Computed values

According to r²SCAN, monoclinic silver thioarsenite [C2/c] has a nearest neighbours (As–S) of 2.26 Å and a nearest neighbours (Ag–S) of 2.47 Å.